## AlH$_{3}$Cl* → AlH$_{3}$* + Cl* step on Al-terminated D0₂₃-ZrAl$_{3}$(110)
r2SCAN+rVV10//rev-vdW-DF2 results
remark: the same calculation in rev-vdW-DF2 missed its lab check
activation barrier relative to the adsorbed reactant: 0.21 eV

## reaction Sc(Me-amd)(Cp)* → Sc(Me-amd)* + (Cp)* on Sc/Si-terminated ScSi(010) (axes c < a < b), Me-amd: N,N'-dimethylacetamidinate
optB88-vdW//rev-vdW-DF2 results
remark: the same calculation in rev-vdW-DF2 missed its lab check
activation barrier relative to the adsorbed reactant: 1.64 eV

## CHC(C)CH(O)CC(a) → CHC(C)CHO(a) + C2(a) on the iridium (100) surface
optB88-vdW//rev-vdW-DF2 results
remark: the same calculation in rev-vdW-DF2 missed its lab check
activation barrier relative to the adsorbed reactant: 0.31 eV

## CH$_{3}$CH(CH$_{3}$)OH* → CH$_{3}$CH(CH$_{3}$)O* + H* step on the (0001) facet of Ru precovered with 1.3 hfac per nm², 1.59 nm² cell, hfac: hexafluoroacetylacetonate
optB88-vdW//rev-vdW-DF2 results
remark: the same calculation in rev-vdW-DF2 missed its lab check on clean surfaces' barriers; the barrier may be too high, as the path starts above the reactants' lowest state
activation barrier relative to the adsorbed reactant: 1.15 eV

## elementary step CH$_{2}$CCHC* + * → CHCCHC* + H* on Rh(100)
RPBE//rev-vdW-DF2 results
activation barrier relative to the adsorbed reactant: 0.28 eV

## reaction W(C6H6)2* → W(cyclo[CCHCHCHCHCH])(C6H6)* + H* on W(110)
RPBE//rev-vdW-DF2 results
activation barrier relative to the adsorbed reactant: 0.66 eV
E$_{TS}$ − E(gas-phase reactant): 0.62 eV

## loss of one H atom from adsorbed CH$_{3}$N(CH$_{3}$)CH$_{2}$CH to the Co/Si-terminated CoSi$_{2}$(110) surface, leaving CH$_{3}$N(CH$_{3}$)CHCH* and H*
r2SCAN+rVV10//rev-vdW-DF2 results
remark: the same calculation in rev-vdW-DF2 missed its lab check
activation barrier relative to the adsorbed reactant: 0.62 eV

## the reaction H2O2* → 2 OH* on Co(0001)
RPBE//rev-vdW-DF2 results
remark: only an estimate, as no saddle converged
activation barrier relative to the adsorbed reactant: 0.14 eV
E$_{TS}$ − E(gas-phase reactant): 0.09 eV

## Cl loss from SiClF$_{3}$* to give SiF$_{3}$* and Cl* on the Si-terminated (112) facet of tetragonal-phase WSi$_{2}$ already carrying 9.6 F adatoms per nm², 1.24 nm² surface supercell
rev-vdW-DF2 results
remark: this method missed its lab check on clean surfaces' barriers; the surface itself rearranges; the barrier may be too high, as the path starts above the reactants' lowest state; the layer rearranges into a higher form than its reference, and a lower one may exist; may include a further rebuilding of the surface
activation barrier relative to the adsorbed reactant: 2.29 eV

## bond-breaking step SiHCH$_{3}$* → CH$_{3}$* + SiH* on the Mo/Si-terminated (110) slab of tetragonal MoSi$_{2}$
optB88-vdW//rev-vdW-DF2 results
remark: the same calculation in rev-vdW-DF2 missed its lab check
activation barrier relative to the adsorbed reactant: 1.00 eV

## the reaction Al(CH3CH(CH2)CH3)(hfac)* → Al(CH3CH(CH2)CH3)* + hfac* on Al/Cu-terminated η2-CuAl(001) (axes b < c < a), hfac: hexafluoroacetylacetonate
optB88-vdW//rev-vdW-DF2 results
remark: the same calculation in rev-vdW-DF2 missed its lab check; a lower path, on which other bonds change too, may exist; further bonds break past the saddle
activation barrier relative to the adsorbed reactant: 1.83 eV

## the reaction SiH3N(CH3)2* → N(CH3)2* + SiH3* on Si-terminated TaSi2(10-12) precovered with 7.9 Br per nm², 1.53 nm² cell
rev-vdW-DF2 results
remark: this method missed its lab check on clean surfaces' barriers; the surface itself rearranges; an adsorbed state may be short-lived; it may split as it lands; the layer has a lower arrangement that the search missed; the saddle has no imaginary mode on a rigid slab; the layer rearranges into a higher form than its reference, and a lower one may exist; may include a further rebuilding of the surface; a lower path, on which other bonds change too, may exist
activation barrier relative to the adsorbed reactant: 3.47 eV

## the reaction Si2H6* → 2 SiH3* on Ni-terminated δ-Ni2Si(100) (axes b < a < c) precovered with 5.7 Cl per nm², 1.05 nm² cell
rev-vdW-DF2 results
remark: this method missed its lab check on clean surfaces' barriers; the layer rearranges into a higher form than its reference, and a lower one may exist; it may split as it lands; a lower path, on which other bonds change too, may exist
activation barrier relative to the adsorbed reactant: 1.01 eV

## reaction Al(CH3)3* → Al(CH3)2* + CH3* on Al-terminated RuAl(100) precovered with 2.5 Me-amd per nm², 1.61 nm² cell, Me-amd: N,N'-dimethylacetamidinate
r2SCAN+rVV10//rev-vdW-DF2 results
remark: the same calculation in rev-vdW-DF2 missed its lab check on clean surfaces' barriers; the layer rearranges into a higher form than its reference, and a lower one may exist
activation barrier relative to the adsorbed reactant: 1.16 eV
reverse barrier height, E$_{b}$,rev, from products at infinite separation on the surface: 0.94 eV

## reaction cyclo[C(CH2)CCHCHCH]* → cyclo[CCCHCHCH]* + CH2* on Si-terminated ZrSi2(021) (axes c < a < b)
r2SCAN+rVV10//rev-vdW-DF2 results
remark: the same calculation in rev-vdW-DF2 missed its lab check; the barrier may be far too high, as the path may not begin at the reactant's lowest pose
activation barrier relative to the adsorbed reactant: 1.49 eV

## surface reaction cyclo[CH$_{2}$CH$_{2}$CH$_{2}$CH$_{2}$CHCH]* -> cyclo[CH$_{2}$CH$_{2}$CH$_{2}$CHCHCH]* + H* on the (131) face of C54 TiSi$_{2}$, Si/Ti-terminated, in the a < b < c setting
RPBE//rev-vdW-DF2 results
activation barrier relative to the adsorbed reactant: 0.64 eV
E$_{TS}$ − E(gas-phase reactant): 0.60 eV

## N(CH$_{3}$)$_{2}$(ads) → CH$_{3}$NCH$_{2}$(ads) + H(ads) on Al-terminated NiAl(100)
optB88-vdW//rev-vdW-DF2 results
remark: the same calculation in rev-vdW-DF2 missed its lab check; the barrier may be too low, as DFT didn't follow the whole path
activation barrier relative to the adsorbed reactant: 0.83 eV

## the reaction CH2NH2* → CHNH2* + H* on Ni/Si-terminated NiSi(010) (axes b < a < c)
r2SCAN+rVV10//rev-vdW-DF2 results
remark: the same calculation in rev-vdW-DF2 missed its lab check
activation barrier relative to the adsorbed reactant: 1.56 eV

## the reaction MoCp2Cl2* → Mo(cyclo[CCHCHCHCH])CpCl2* + H* on Mo(110) precovered with 6.8 Cl per nm², 1.75 nm² cell
RPBE//rev-vdW-DF2 results
remark: an adsorbed state may be short-lived; the reactant is unbound in this method, so this means little
activation barrier relative to the adsorbed reactant: 1.05 eV

## the reaction AlCl3* → AlCl2* + Cl* on Al-terminated Al3Ti(110) precovered with 8.6 CH3 per nm², 1.4 nm² cell
optB88-vdW//rev-vdW-DF2 results
remark: the same calculation in rev-vdW-DF2 missed its lab check on clean surfaces' barriers; the surface itself rearranges; the layer rearranges into a lower form than its reference; an adsorbed state may be short-lived; the layer has a lower arrangement that the search missed; the barrier may be far too high, as the path may not begin at the reactant's lowest pose; counts from the reactant's rearranged layer; the top may be too high, as its layer is in a higher form than the reactant's; the layer is metastable; only an estimate, as no saddle converged
activation barrier relative to the adsorbed reactant: 2.35 eV

## reaction RhCl(CO)2* → RhCl(CO)* + CO* on Si-terminated MnP-type RhSi(011) (axes b < a < c) precovered with 12.6 H per nm², 1.58 nm² surface supercell
r2SCAN+rVV10//rev-vdW-DF2 results
remark: the same calculation in rev-vdW-DF2 missed its lab check on clean surfaces' barriers; the layer rearranges into a higher form than its reference, and a lower one may exist; it may split as it lands; the barrier may be too high, as the path starts above the reactants' lowest state; the saddle has no imaginary mode on a rigid slab
activation barrier relative to the adsorbed reactant: 1.50 eV

## the reaction Cu(P(CH3)3)(acac)* → Cu(CH3C(O)CHC(CH2)O)(P(CH3)3)* + H* on Al-terminated θ-CuAl2(001) precovered with 1.6 acac per nm², 1.83 nm² cell, acac: acetylacetonate
rev-vdW-DF2 results
remark: this method missed its lab check on clean surfaces' barriers; the surface itself rearranges; an adsorbed state may be short-lived; it may split as it lands
activation barrier relative to the adsorbed reactant: 1.67 eV

## loss of one H atom from adsorbed CH$_{2}$NH to the Si/Ti-terminated Ti$_{5}$Si$_{3}$(0001) surface, leaving CH$_{2}$N* and H*
r2SCAN+rVV10//rev-vdW-DF2 results
remark: the same calculation in rev-vdW-DF2 missed its lab check; run without spin, with rev-vdW-DF2's change with spin added; the program warned about an electronic state
activation barrier relative to the adsorbed reactant: 0.60 eV
E$_{TS}$ − E(gas-phase reactant): -2.40 eV

## reaction Hf(cyclo[CCHCHCHCH])Cp(NH)Cl* → Hf(cyclo[CCHCHCHCH])(NH)Cl* + (Cp)* on Hf/N-terminated HfN(100)
r2SCAN+rVV10//rev-vdW-DF2 results
remark: the same calculation in rev-vdW-DF2 missed its lab check
activation barrier relative to the adsorbed reactant: 1.50 eV